Simulation summary

[OFR2] Ac2SrS2H4 (I4/mmm): directionally averaged hole effective mass (harmonic mean) = 0.496 m0
[HSEsol] titanium copper sulfide (TiCu3S4) (I-42m), neutral vacant copper site (Vac_Cu) (site 1 of 2), cell size N_atoms = 32: DOS near EF (about ±0.4 eV) = 0.600 states/eV per atom
[r2SCAN+D3(BJ)] CdI3 (C2), Se substituting for I (site 2 of 4), 1 in 36: total spin magnetic moment of the cell = 1 μ_B, maximum atom-resolved spin moment = 0.596 μ_B
[hybrid DFT (HSE06)] (11-20) intermetallic Mg3Y4Bi surface (R-3m), 8.0 Å thick film: calculated bandgap energy = 0.00 eV